Computed values

Crystal	Case	Theory	Remark	Result
La₂Hf₂O₇ (110) [Fd3̄m]/GeTe (112̄0) [R3m]	-	r²SCAN+rVV10	-	ideal work of separation (W_sep) 0.53 J m-2; shortest interatomic distance across the interface 1.85 Å; interface dipole Δ -1.31 eV
vertical phosphorene/MgAl₂S₄ heterostructure of monolayers	-	r²SCAN+rVV10 with HSE06 band edges	-	band offset CBM(phosphorene) − CBM(MgAl₂S₄) -0.906 eV
vertical PtSTe/WTe₂ heterostructure of monolayers	-	r²SCAN+rVV10 with HSE06 band edges	-	band offset CBM(PtSTe) − CBM(WTe₂) -0.149 eV
Au(001)/β-Ga₂O₃(100) interface with Ge on the Ga site	2.83 x 10^14 cm^-2	r²SCAN	a lone dopant may differ; an idealized interface; this method failed its lab check on Si and Ge	segregation energy from bulk β-Ga₂O₃ -0.65 eV; ΔΦ_Bn (doped − undoped) 0.14 eV
PdAs₂ deposited on SiGe (001)	-	r²SCAN with HSE06 band edges	this method failed its lab check	n-type barrier height 0.79 eV; p-type barrier height 0.25 eV
I4/mmm Rb2CaH4(001) on Fd-3m Si(100)	-	r²SCAN+rVV10	-	ideal work of separation (W_sep) 0.68 J m-2; shortest interatomic distance across the interface 1.54 Å; interface dipole Δ -2.48 eV
rhombohedral trifluoride-structured AlF₃ (112̄0)/RuAl (110) interface	-	r²SCAN+rVV10	this method failed a lab check: a work of adhesion's change between two substrates	separation work 0.36 J m-2; W_adh (upper limit 2 × metal surface energy) 0.36 J m-2; Young's contact angle 150 degrees
Pb-terminated tetragonal perovskite-structured PbTiO₃ (100)/Fe (110) interface	-	r²SCAN+rVV10	-	metal–substrate distance 2.25 Å
In impurity on the Si site at the interface between C54-phase TiSi₂(010) and Si(001)	1.35 x 10^14 cm^-2	r²SCAN	the contact is strongly strained; the reference site may not be converged; an idealized interface; this method failed its lab check	energy change on moving the impurity from bulk silicon to the interface -1.61 eV; segregation energy from bulk C54-TiSi₂ -1.45 eV; E_bulk(C54-TiSi₂) − E_bulk(Si) of the dopant -0.16 eV
Co (111) [Fm3̄m]/MgAu (110) [Pm3̄m]	-	r²SCAN+rVV10	-	ideal work of separation (W_sep) 2.77 J m-2; shortest interatomic distance across the interface 2.52 Å; contact potential difference 0.91 eV
fluorite-structured CoSi₂ (111)/Cu (001) interface	-	r²SCAN+rVV10	-	separation work 3.19 J m-2; W_adh (upper limit 2 × metal surface energy) 3.19 J m-2; Young's contact angle 55 degrees; metal–substrate distance 1.74 Å
ZrO₂ (111) [Fm3̄m]/Co (0001) [P6₃/mmc]	-	r²SCAN+rVV10	this method missed its lab check	ion-clamped dielectric constant of the film perpendicular to its plane 5.34
HfO₂ (001) [P4₂/nmc]/Cu₂CdGeSe₄ (001) [I4̄2m]	-	r²SCAN+rVV10	-	ideal work of separation (W_sep) 0.39 J m-2; shortest interatomic distance across the interface 2.07 Å; interface dipole Δ -0.44 eV
Cc Cu2SnS3(010) on P31c Si3N4(10-10)	-	r²SCAN+rVV10	-	ideal work of separation (W_sep) 1.66 J m-2; shortest interatomic distance across the interface 2.04 Å; interface dipole Δ 1.09 eV
CaMg₂As₂ (0001) [P3̄m1] with a BN (0001) [P6₃/mmc] overlayer	-	r²SCAN+rVV10 with HSE06 band edges	-	band offset VBM(BN) − VBM(CaMg₂As₂) -3.55 eV; band offset CBM(BN) − CBM(CaMg₂As₂) 0.12 eV
β-Al₀.₂₅In₀.₂₅Ga₁.₅O₃/β-Al₀.₇₅In₀.₅Ga₀.₇₅O₃ on a (010) β-Ga₂O₃ substrate	-	a dielectric-dependent hybrid+SOC	-	band offset CBM(β-Al₀.₇₅In₀.₅Ga₀.₇₅O₃) − CBM(β-Al₀.₂₅In₀.₂₅Ga₁.₅O₃) -0.035 eV; calculated E_g(β-Al₀.₂₅In₀.₂₅Ga₁.₅O₃) 5.016 eV; calculated E_g(β-Al₀.₇₅In₀.₅Ga₀.₇₅O₃) 4.960 eV
IrGe deposited on InAlP₂ (001)	-	r²SCAN	-	interfacial energy 0.86 J m-2
I4/mcm CuAl2(110) on R-3m Sb2Te3(0001)	-	r²SCAN+rVV10	-	shortest interatomic distance across the interface 2.78 Å; interface dipole Δ 0.13 eV
CoSi deposited on O-terminated diamond (001)	-	r²SCAN	-	interfacial energy -0.70 J m-2
RbLuSe₂ (101̄4) [R3̄m]/MgPdF₆ (112̄0) [R3̄]	-	r²SCAN+rVV10	-	ideal work of separation (W_sep) 2.00 J m-2; shortest interatomic distance across the interface 2.01 Å; interface dipole Δ -3.16 eV
MnO₂ (100) [P4₂/mnm]/RbF (100) [Fm3̄m]	-	r²SCAN+rVV10	-	ideal work of separation (W_sep) 0.23 J m-2; shortest interatomic distance across the interface 3.27 Å; interface dipole Δ 0.90 eV
HfZrO₄ (001) [P1̄]/Cu (100) [Fm3̄m]	-	r²SCAN+rVV10	this method missed its lab check	film's out-of-plane static permittivity 15.3
Fe₃Si (110) [Fm3̄m]/Co₃O₄ (110) [Fd3̄m]	-	r²SCAN+rVV10	this method failed a lab check: work of separation	ideal work of separation (W_sep) 2.39 J m-2
MgSiN₂ (010) [Pna2₁]/Si₃Ge (112) [P4̄m2] [diamond structure (110)]	-	r²SCAN+rVV10	-	ideal work of separation (W_sep) 2.14 J m-2; shortest interatomic distance across the interface 1.77 Å; interface dipole Δ -1.21 eV